| formula | space group | system | method | result |
|---|---|---|---|---|
| delafossite CuInO<sub>2</sub> | R-3m | +0.8% (11-20) biaxial strain | PBEsol | calculated band gap 0.3 eV |
| orthorhombic NaCaI<sub>3</sub> | Pnma | - | PBEsol | hole effective mass (harmonic mean over directions) 1.035 m0 |
| orthorhombic MnPtPd<sub>2</sub>Ni<sub>4</sub> | Pmmm | - | PBE | total DOS at the Fermi energy 1.455 states/eV per atom; spin polarization near E<sub>F</sub> -60.32 %; maximum local spin moment 3.555 μB |
| LaNiBN | P4/nmm | +2.4% biaxial strain in the (110) plane | PBEsol | ε<sub>zz</sub> (z normal to the (110) plane) -1.583 % |
| hexagonal TaPbSe<sub>2</sub> | P-6m2 | - | r²SCAN | density of states N(E) averaged over approximately E<sub>F</sub> ± 0.2 eV 0.391 states/eV per atom; average Fermi velocity 5.528 10⁵ m/s |
| hexagonal Na<sub>3</sub>Sb | P6<sub>3</sub>/mmc | uniaxial strain ∥ [1-100]: +3%, transverse dimensions constant | PET-OMat-S (machine-learned potential) | minimum optical phonon frequency ω<sub>min</sub> at the Γ point (imaginary modes negative) 38.43 cm^-1 |
| WVSe<sub>2</sub>Te<sub>2</sub> | - | nanosheet, +6% uniaxial strain along the shortest lattice vector, other dimensions fixed | PW91 | density of states N(E) averaged over approximately E<sub>F</sub> ± 0.2 eV 0.550 states/eV per atom |
| InGaSe2 | P-6m2 | - | PBE+D3(BJ) | elastic stiffness coefficient c<sub>33</sub> 38.75 GPa; elastic stiffness coefficient c<sub>44</sub> 8.95 GPa |